When SrCdPCl (space group Pmm2) is calculated with DFT (PBE), the bulk elastic modulus is 33 GPa. We ran DFT (PBEsol) on In2AlAsSb2 (space group I-4m2) and found that its bulk elastic modulus is 50 GPa. When CCrNNb (space group R3m) is calculated with PET-OMat-S (machine-learned potential), the bulk elastic modulus is 256 GPa. When ScSi3 (space group Pm-3m) is calculated with optB86b-vdW, the bulk elastic modulus is 95 GPa. When fluorite-type CoSi2 (space group Fm-3m) is calculated with PET-OMat-S (machine-learned potential), the bulk elastic modulus is 178 GPa. When CoSi2 (Fm-3m) is measured, the bulk modulus is 158 GPa (298 K, 660 A film on Si(100), from fitted C11 and C12, Brillouin scattering). We ran PET-MAD-S 1.6 (machine-learned potential) on HfN3NbZr (space group Imm2) and found that its bulk elastic modulus is 231 GPa. When half-Heusler BiNiSc is calculated with DFT (PBEsol), the bulk elastic modulus is 101 GPa. We ran PET-MAD-S 1.6+D3(BJ) (machine-learned potential) on AlAs5Ga3Tl (space group R3m) and found that its bulk elastic modulus is 62 GPa. When Cl6InLiRb2 (space group P4/mmm) is calculated with PET-OMat-S (machine-learned potential), the bulk elastic modulus is 18 GPa. We ran r2SCAN meta-GGA on AlGaRu2 (space group Fm-3m) (fixed GaNi2Al cell) and found that its bulk elastic modulus is 381 GPa. We ran PET-OMAD-S (machine-learned potential) on Al3In3Zr2 (space group P-4m2) and found that its bulk elastic modulus is 92 GPa. When MgZnSi4O10 (space group Amm2) is calculated with SevenNet-0 (machine-learned potential), the bulk elastic modulus is 150 GPa. We ran SevenNet-0 (machine-learned potential) on MoP3TaW (space group R3) and found that its bulk elastic modulus is 216 GPa. When C5Si4Sn (space group R3m) is calculated with DFT (PBE), the bulk elastic modulus is 188 GPa. We ran PET-OMAD-S (machine-learned potential) on AsGaInSb (space group R3m) and found that its bulk elastic modulus is 47 GPa. We ran DFT (PBEsol) on SnGe2C3 (space group Imm2) and found that its bulk elastic modulus is 166 GPa. When AsGa6P5 (space group Cm) is calculated with GFN1-xTB (tight binding), the bulk elastic modulus is 67 GPa. We ran PBE+D3(BJ) on As2In3Sb (space group Imm2) and found that its bulk elastic modulus is 49 GPa. We ran DFT (PBE) on GaO3Sc (space group R32) and found that its bulk elastic modulus is 184 GPa. We ran PET-OMat-S (machine-learned potential) on aluminium nitride and found that its bulk elastic modulus is 189 GPa. Experiment gives it a bulk modulus of 202 GPa (wurtzite). When AlGa2O6Sc (space group Cm) is calculated with DFT-LDA, the bulk elastic modulus is 174 GPa. When MgSe2Zn (space group R3m) is calculated with DFT-LDA, the bulk elastic modulus is 63 GPa. We ran PET-OMat-S (machine-learned potential) on Ag2Br5Cs2I (space group Fmm2) and found that its bulk elastic modulus is 11 GPa. We ran GFN1-xTB (tight binding) on CSi2 (space group I-4m2) and found that its bulk elastic modulus is 152 GPa. When AgAsNa (space group P63/mmc) is calculated with PET-MAD-S 1.6 (machine-learned potential), the bulk elastic modulus is 55 GPa. When CdMg3Se6Zn2 (space group P31m) is calculated with DFT (PBEsol), the bulk elastic modulus is 53 GPa. We ran PET-OMat-S (machine-learned potential) on NbWNiSi6 (space group I4mm) and found that its bulk elastic modulus is 176 GPa. We ran MACE-MPA-0 (machine-learned potential) on GeSi3Ti3Zr (space group Pm) and found that its bulk elastic modulus is 145 GPa. When F5K2Na3 (space group I4/mmm) is calculated with DFT (PBEsol), the bulk elastic modulus is 38 GPa. When Al3BSb4 (space group P-4m2) is calculated with PET-MAD-S 1.6 (machine-learned potential), the bulk elastic modulus is 59 GPa. When B2NP (space group P-6m2) is calculated with DFT-LDA, the bulk elastic modulus is 97 GPa. When zinc tin nitride (space group P3m1) is calculated with CHGNet 0.3.0 (machine-learned potential), the bulk elastic modulus is 98 GPa.